r2SCAN+rVV10 gives Sb substituting for S (site 1 of 3) in La3NiInS7 (space group P63) (1 in 14) (remark: not the ground state) a substitution energy of 4.4 eV.
PBEsol predicts that the monoclinic RbBr2Cl (010) surface (space group #8) (12.8 Å thick film) has a surface energy of 0.1 J/m2.
MACE-MPA-0 (machine-learned potential) predicts that rhombohedral NaLi4NBr2 (space group #166) has a shear modulus (Hill average) of 24.56 GPa, a Young's modulus (Hill average) of 60.04 GPa, an elastic constant C11 of 73.01 GPa, an elastic constant C12 of 27.52 GPa, an elastic constant C13 of 13.15 GPa and an elastic constant C33 of 71.84 GPa.
HSEsol predicts that the (10-10) surface of LiInSe2 (space group R-3m) (6.7 Å film) has a theoretical band gap of 2.1 eV. In the lab, bulk LiInSe2 (orthorhombic, Pna21) shows a band gap of 2.86 eV (direct).
MS-B86bl gives the tetragonal vanadium molybdenum boride VMo2B2 (101) surface (space group #127) (9.6 Å thick film) a work function of 3.7 eV.
r2SCAN gives a Cd-on-Cu substitution in monoclinic yttrium copper telluride Y2CuTe (space group #11) (substitution level 1/8) a substitution energy of -0.2 eV.
r2SCAN gives an Al-on-Ge substitution in tetragonal nickel zirconium germanide Ni2ZrGe2 (space group #139) (substitution level 1/10) a density of states within about 0.4 eV of the Fermi level of 0.651 states/eV per atom.
PBEsol+D3(BJ) predicts that the monoclinic RbSnCl2I (001) surface (space group #11) (8.2 Å thick film) (remark: doubtful: it includes the strain energy of another functional's geometry) has a surface energy of 0.2 J/m2.